First-principles data

formula; space group; system; theory; remark; result; observed
rhombohedral Y8ZnP3Te4; No. 166; neutral phosphorus self-interstitial, 32-atom cell; r2SCAN-L; -; DOS near EF (about ±0.4 eV) 0.423 states/eV per atom; -
Mg2AgGa8; P4/mmm; neutral Ga-on-Mg antisite, 33-atom cell; r2SCAN+SOC; -; DOS near EF (about ±0.4 eV) 0.350 states/eV per atom; -
Sr2CaAu; Pnma; (010) surface, 10.3 Å film; r2SCAN+D3(BJ); -; DOS near EF (about ±0.2 eV) 0.876 states/eV per atom; -
monoclinic Zr3Ni4Ge2Si2; No. 12; neutral hydrogen interstitial, 33-atom cell, from the pure elements; MACE-MPA-0 (machine-learned potential); -; defect formation enthalpy ΔHf 0.4 eV; -
orthorhombic KNi2TeSe; No. 63; -; LAK; doubtful: it includes the strain energy of another functional's geometry; enthalpy of formation -0.5 eV atom⁻¹; -
orthorhombic CaCoRuP2; No. 22; -; PET-OMat-S (machine-learned potential); -; volume per atom 15 Å³ per atom; -
tetragonal YAlGe; No. 139; -; PBEsol; -; DOS near EF (about ±0.4 eV) 0.419 states/eV per atom; -
cubic magnesium orthogermanate; No. 227; selenium dopant on an oxygen site, 1 in 32; HSE06; -; "computed largest spacing between adjacent energy levels near the Fermi level 3.252 eV; computed HOMO-LUMO energy gap ΔEHL 3.252 eV"; Mg2GeO4 (spinel, Fd-3m): optical gap = 5.1 eV (film, spectroscopic ellipsometry)
cubic RuRh7; No. 225; neutral rhodium monovacancy (next to 10 Rh and 2 Ru), 32-atom cell; BLYP; -; DOS near EF (about ±0.4 eV) 1.376 states/eV per atom; -
(11-20)-oriented trigonal RbCoBiCl6 surface; No. 149; 10.0 Å film; r2SCAN; -; γ_surf 0.2 J m-2; -
CsRbTlBi; -; slab model of the (010) surface, about 9 Å thick (on the ordered crystal's own axes), with K for the outermost Rb; PBEsol; -; vacuum work function 2.2 eV; -
tetragonal BaCrNiAs2; No. 119; neutral barium monovacancy, 25-atom cell, from the pure elements; r2SCAN; doubtful; defect formation enthalpy ΔHf 2.8 eV; -
(311)-oriented CaF2-type nickel disilicide surface; -; 4.9 Å film; HSE06; -; DOS near EF (about ±0.2 eV) 0.304 states/eV per atom; -
Ba2Se3; I41md; As substituting for Se (5-fold site), 1 in 18; r2SCAN; -; "cell parameter a 6.218 Å; cell parameter along the c axis 16.90 Å; mean distance between the dopant and the closest atom 2.384 Å; volume change per atom 0.407 %"; -
monoclinic AgTeO3; No. 11; mercury dopant on a silver site (6-fold site), 1 in 8; r2SCAN+SOC; doubtful: it includes the strain energy of another functional's geometry; ΔE_sub 1.0 eV; -
orthorhombic BaCa2Au2; No. 36; neutral antisite calcium on the barium sublattice, 30-atom cell; HSE06; -; DOS near EF (about ±0.4 eV) 0.545 states/eV per atom; -
MnPt3O8; -; neutral oxygen monovacancy (next to 1 Mn and 2 Pt) in a sheet, 36-atom cell; r2SCAN; not the ground state; ionisation energy 7.4 eV; -
Be6SeS5; P31m; -; PET-OMat-S+D3(BJ) (machine-learned potential); -; volume per atom 16 Å³ per atom; -
tetragonal potassium tetrafluorobromate; No. 140; -; r2SCAN; -; "computed largest spacing between adjacent energy levels near the Fermi level 3.795 eV; computed HOMO-LUMO energy gap ΔEHL 3.795 eV"; -
orthorhombic AgRhF4; No. 65; palladium dopant on a rhodium site, 25% Pd; rVV10; doubtful: the moment doesn't fit the electron count, so bands are partly filled on this k-mesh; "total spin magnetic moment of the cell 0.591 μ_B; max. atomic spin moment ms 0.371 μ_B"; -
rhombohedral Na2YInI6; No. 146; -; HSE06; -; "cell parameter a 8.098 Å; cell parameter along the c axis 22.30 Å"; -
(100)-oriented α-vanadium(V) oxide surface; -; 7.1 Å film; HSE06; -; γ_surf 0.4 J m-2; -
Sb6STe8; -; sheet; PBEsol; doubtful; electron affinity χ 4.5 eV; -
hexagonal TaWV2S8; No. 187; neutral hydrogen interstitial, 36-atom cell; rVV10; -; "DOS near EF (about ±0.4 eV) 0.410 states/eV per atom; spin polarization around the Fermi energy -20.65 %; total spin magnetic moment of the cell 4.17 μ_B; max. atomic spin moment ms 0.811 μ_B"; -
(11-20)-oriented hexagonal ordered YAs0.5Sb0.5 surface; No. 194; 6.2 Å film; PBEsol; -; DOS near EF (about ±0.2 eV) 0.427 states/eV per atom; -
baddeleyite-type TaNO; -; magnesium dopant on a tantalum site, 1 in 8; HSE06; doubtful: the cells may be in different spin or electronic states, so their differences needn't come from the stated change; "computed largest spacing between adjacent energy levels near the Fermi level 1.464 eV; computed HOMO-LUMO energy gap ΔEHL 1.464 eV"; undoped TaNO (P21/c): band gap = 2.5 eV
trigonal Cd3HgZn2S6; No. 156; aluminum dopant on a cadmium site (site 1 of 3), 1 in 12; r2SCAN; -; "cell parameter a 4.019 Å; cell parameter along the c axis 20.02 Å; average nearest-neighbor distance at the 4-coordinate dopant site 2.287 Å; volume change per atom -0.508 %"; -
(11-20)-oriented hexagonal CaPtAs surface; No. 187; 8.4 Å film; PBEsol; -; DOS near EF (about ±0.2 eV) 0.644 states/eV per atom; -
Y6GaSn2; P-62m; neutral Sn vacancy, 27-atom cell, from the pure elements; SevenNet-0 (machine-learned potential); -; defect formation enthalpy ΔHf 2.6 eV; -
(010)-oriented monoclinic ordered InP0.5Sb0.5 surface; No. 8; 6.6 Å film; HISS+SOC; -; ionisation energy 5.4 eV; -
CoAl2; P4/mmm; -; TM; -; DOS near EF (about ±0.4 eV) 0.446 states/eV per atom; -
Pt4S5Te3; Pm; neutral Pt vacancy (site 1 of 4), 24-atom cell, from the pure elements; PET-OMat-S (machine-learned potential); doubtful: it includes the strain energy of another functional's geometry; defect formation enthalpy ΔHf 2.5 eV; -